HISS gives S replacing O near the interface of amorphous HfO2 on a single MoS2 layer (1.4 Å into the amorphous HfO2 from interface 2, at a site bonded to 3 Hf) (remark: one site in one model; a metastable level in HSE06; includes a wider rearrangement of the stack; the same calculation in HSE06 missed its lab check) a thermodynamic charge transition level ε(+1/0) relative to the valence band maximum of monolayer MoS2 of 0.83 eV.
PBEsol ΔSCF on HSE06 geometries predicts that a Si atom (bonded to 4 O at 1.62 to 1.63 Å; 1.8 Å from the defect's centre; 4.2 Å into the amorphous Si4O5N2 from the interface) at an N vacancy (charge 0; spin moment 1 μB; 3.0 Å into the amorphous Si4O5N2 from the interface) in a stack of Si4O5N2 on Si(001) (remark: atoms' shifts narrowly missed their lab check; one small model of the interface; the mean of any spin-split line; atoms move off their sites; the frozen core made Si's shifts 12% too large in test molecules) has a Si 2p core-level shift relative to the same atom in the defect-free structure of 0.15 eV.
PBEsol on HSE06 geometries gives a V_{C}-V_{C} pair in cubic diamond (C) (charge -1, spin 1/2, about Cs symmetry, nucleus: C with 4 C at 1.54 to 1.55 Å, 2.46 Å from the atom with the most spin, mean of 2 alike) (remark: may be spin-contaminated) a ¹³C isotropic hyperfine parameter a_iso of 19.1 MHz, an axial component b of the carbon-13 hyperfine tensor (A∥ = a + 2b) of 2.55 MHz and a N↑ − N↓ in the atom's Voronoi cell of 0.020 electrons.
r²SCAN predicts that interstitial H in amorphous In-Si-O with an In/Si atomic ratio of 14/1 (152-atom sample no. 4) (remark: a learned potential made the glass; not checked against measurements) has an average energy across every O site relative to the most stable form found, +1 charge state of 0.67 eV and a standard deviation of the energy over all O sites, charge +1 of 0.38 eV.
HSE06 ΔSCF gives an O atom (bonded to 3 Zr at 1.99 to 2.64 Å; 1.6 Å from the defect's centre; 3.4 Å into the amorphous ZrO2 from the interface) at an O vacancy (charge +2; 4.2 Å into the amorphous ZrO2 from the interface) in a stack of amorphous ZrO2 on amorphous Al2O3 (remark: atoms' shifts narrowly missed their lab check; one small model of the interface; includes a wider rearrangement of the stack; atoms move off their sites) an O 1s CLS vs. mean BE inside defect-free a-ZrO2 of -0.05 eV.
GGA-PBEsol gives the band of the symmetric N-H stretch of weakly hydrogen-bonded NH2 bonded to Hf and Si (2 modes per cell) at the reacting site after the step N-H* + N-HfCl3* → (N)2HfCl2* + HCl (earlier: HfCl4 binds at N-H and loses Cl as HCl) on β-Si3N4(0001) with 6.0 NH2 and 6.0 NH per nm² (1.5 nm² cell) (remark: such values missed their lab check in r2SCAN+rVV10; another conformer than in r2SCAN+rVV10; the product may have lower forms) an intensity-weighted average harmonic wavenumber of 3216 cm^-1.
DD-r2SCAN + one-dimensional multiphonon theory with HSE06 coupling gives Sn_{La} in hexagonal La2O3 in P-3m1 (net spin 1 μB at charge 0 and 0 μB at charge -1) (remark: one charge is never the lowest (negative U); the host also self-traps holes; other routes probably dominate; such values missed their lab check badly, and real capture can be far faster) a direct multiphonon hole capture cross-section at 300 K, charge state -1 of 1.5e-22 cm².
TASK gives V_As+Cl near the interface of Al2O3 and As-terminated In0.5Ga0.5As(001) (1.1 Å into the In0.5Ga0.5As from interface 1, the upper As-terminated (001) face of In0.5Ga0.5As against Al2O3) (remark: one site in one model; includes a wider rearrangement of the stack; its depth differs with its charge; the same calculation in HSE06 missed its lab check) a trap energy ET − EV for the +2/0 transition, with respect to the In0.5Ga0.5As valence band of 0.56 eV.
r2SCAN ΔSCF on r2SCAN+rVV10 geometries predicts that an N atom (bonded to 2 C and Ti, and to Ga of the surface; one of 2 alike) of intact adsorbed Ti(NMe2)4 on pristine GaN(10-10) (coverage 1.01 per nm²) (remark: not checked against measurements; partly dissociated, with a bond stretched by over 18%) has a N 1s XPS chemical shift vs. N bonded to 2 C and Ti in gas-phase Ti[N(CH3)2]4 of 0.71 eV, an initial-state part of the N 1s shift (relative to N bonded to 2 C and Ti in gaseous Ti(NMe2)4) of 1.88 eV and a final-state (screening) part of the N 1s shift (relative to N bonded to 2 C and Ti in gaseous Ti(NMe2)4) of -1.17 eV.
LAK on r2SCAN geometries gives an O atom (bonded to 1 In and 3 Zn; 1.90 Å from the defect) at interstitial H (charge -1; as a hydroxyl; nearest metals Zn at 2.4 Å, Zn at 2.5 Å, Zn at 2.5 Å, Zn at 2.5 Å and In at 3.1 Å) in amorphous In-Zn oxide (In:Zn = 1:2) (remark: such values missed their lab check; a learned potential made the glass; it may ionize in a larger cell; metals trap two of the electrons, and in HSE06 such forms are almost never as stable as charge +1; includes a lasting rearrangement of the glass) a ¹⁷O C_Q of 3.18 MHz.
harmonic transition-state theory on optB88-vdW//rev-vdW-DF2 predicts that the reaction ScCp3* → Sc(cyclo[CCHCHCHCH])Cp2* + H* on Al/Sc-terminated Al3Sc(111) precovered with 15.3 Al per nm² (2.03 nm² cell) (remark: the same calculation in rev-vdW-DF2 missed its lab check on clean surfaces' barriers; the barrier may be too high, as the path starts above the reactants' lowest state; the surface itself rearranges; a lower path, on which other bonds change too, may exist; the barrier may be too low, as DFT didn't follow the whole path; may be too fast, as any rise to the separated fragments isn't counted) has a log10 of the reactive sticking probability at 300 °C of -1.1.
GGA-PBEsol gives the band of the O-H stretch of OH bonded to Al (one mode per cell) on OH/H2O-terminated AlN(0001) (3:1 ratio, all surface Al atoms capped) (1.0 nm² cell) (remark: the slab has an unscreened polarization field) a harmonic vibrational wavenumber ν̃ of 3695 cm^-1.
HSE06 on r2SCAN geometries predicts that an O atom (bonded to 4 Ga; to 3 Ga without the defect; 3.40 Å from the defect) at an O vacancy holding one H (charge +1; as H on metal; the missing O was bonded to 3 Ga; nearest metals Ga at 1.8 Å, Ga at 2.0 Å, Ga at 2.1 Å, Ga at 3.1 Å and Ga at 3.6 Å) in a-InGaO (In:Ga = 1:5) (remark: such values missed their lab check; a learned potential made the glass) has a ¹⁷O C_Q of -2.19 MHz.
r²SCAN predicts that an O atom (bonded to 2 Ga and 1 Zn; 2.96 Å from the defect) at an O vacancy with one H 2.2 Å away (charge -1; as H on metal; the missing O was bonded to 1 Ga and 3 Zn; the metals nearest to the vacant site are Ga at 1.5 Å, Zn at 1.7 Å, Zn at 1.8 Å, Zn at 2.0 Å and Ga at 3.3 Å) in a-GaZnO (Ga:Zn = 1:1) (remark: not checked against measurements; a learned potential made the glass; metals trap two of the electrons; without the cell's charged background, about 0.2 eV higher per unit of positive charge; with the core hole its sign may differ) has an O 1s binding energy shift without final-state effects, relative to the O average in the defect-free film of -0.13 eV and an initial-state chemical shift of the O 1s XPS binding energy from the same atom's defect-free value of 0.14 eV.
HSE06-D3(BJ)//r2SCAN+rVV10 gives the reaction Al* + 3 F* + 3 SiI4(g) → Al vacancy + AlI3(g) + 3 SiFI3(g) at a top Al atom (originally bonded to 6 F) on 6-fold site of α-AlF3(01-12) (1.92 nm² cell) (remark: r2SCAN+rVV10 missed its lab check on which materials etch) an overall ΔE per removed atom of 4.74 eV.
PBEsol ΔSCF on r2SCAN+rVV10 geometries gives a C atom (in C4H9O; bonded to 3 H and C; one of 3 alike) of the adsorbed product of the step OH* + tBuOH → OtBu* + H2O on hydroxylated anatase TiO2(001) slab with 4.7 terminally bound OH per nm² of surface (coverage 0.78 per nm²) (remark: not checked against measurements; the real surface's full reconstruction is left out; the product may have lower forms) a core-level C 1s binding-energy shift (relative to C bonded to 3 H and C in gaseous tBuOH) of -0.67 eV.
r2SCAN+rVV10 gives the band of the bend of IrH bonded to 9 Ir (the lower in wavenumber of 2 such; one mode per cell) at the reacting site after the step H2O → OH* + H* (H2O dissociates at a bond to H) on bare (111)-oriented Ir (1.0 nm² cell) (remark: not checked against measurements; the product may have lower forms) an infrared band strength per cell for out-of-plane polarisation of 0.0 km/mol.
r²SCAN gives cleavage through a sheet of interstitial H in the (100) plane of Cu in Fm-3m (3.92 H per nm² or 1 per 4 primitive cells of the plane, neutral cell, cut between atomic planes 1.79 Å apart, with H on the relaxed surface after cleaving) a Bader charge on H of -0.30 e, a closest H-Cu contact of 1.857 Å and a z(H) − z(topmost host atom) of 0.57 Å.
r²SCAN predicts that an O atom (bonded to 2 In and 1 Ga; 3.81 Å from the defect) at interstitial H (charge -1; as a hydroxyl; nearest metals In at 2.8 Å, In at 2.9 Å, Ga at 2.9 Å, In at 3.0 Å and In at 3.1 Å) in a-InGaO (In:Ga = 2:1) (remark: not checked against measurements; a learned potential made the glass; metals trap two of the electrons, and in HSE06 such forms are almost never as stable as charge +1; includes a lasting rearrangement of the glass; without the cell's charged background, about 0.2 eV higher per unit of positive charge; with the core hole its sign may differ) has an O 1s binding energy shift without final-state effects, relative to the O average in the defect-free film of 0.62 eV and an initial-state chemical shift of the O 1s XPS binding energy from the same atom's defect-free value of 0.25 eV.
ωB97X-D3(BJ) gives gaseous SiF3(hmds) (name: (bis(trimethylsilyl)amino)trifluorosilane) an energy of zero-point vibrations of 6.582 eV.
HSE06-D3(BJ)//r2SCAN+rVV10 gives the reaction Hf* + 4 F* + 4 Ga(NMe2)3(g) → Hf vacancy + Hf(NMe2)4(g) + 4 GaF(NMe2)2(g) at a top Hf atom (originally bonded to 6 F) on amorphous HfOF2 (1.39 nm² cell) (remark: r2SCAN+rVV10 missed its lab check on which materials etch; one site of one small amorphous model) an overall ΔE per removed atom of 4.32 eV.
rev-vdW-DF2 predicts that the NO adsorbate on Ru(0001) precovered with acetylacetonate (acac) at an areal density of 2.5 nm⁻² (1.59 nm² cell, acac: acetylacetonate) (remark: this method missed its lab check on clean surfaces; the clean surface's cell may differ in width) has an adsorption energy difference from the bare surface (positive if weaker) of 0.04 eV.
GGA-PBEsol gives the band of the antisymmetric Ru-C stretch of C bonded to O and Ru (mixed with the skeletal bend at C bonded to three C and Ru; the higher in wavenumber of 2 such; one mode per cell) at the reacting site after the step Ru(dmbd)(CO)3 → Ru(dmbd)(CO)2* + CO (dmbd = 2,3-dimethylbutadiene) on (0001)-oriented α-Al2O3 with a hydroxylated surface (15.3 bridging OH sites/nm²) (1.4 nm² cell) (remark: not checked against measurements; the product may have lower forms) an infrared band strength per cell for out-of-plane polarisation of 0.4 km/mol.
rev-vdW-DF2 predicts that the band of the O-H stretch of hydrogen-bonded OH bonded to Ga and In (one mode per cell) at the reacting site after the step O-H* + AlMe3 → O-AlMe2* + CH4 on amorphous InGaZnO4 with 6.9 OH per nm² (1.2 nm² cell) (remark: not checked against measurements; one small patch, and a learned potential made the glass; the product may have lower forms) has an infrared band strength per cell for out-of-plane polarisation of 13 km/mol.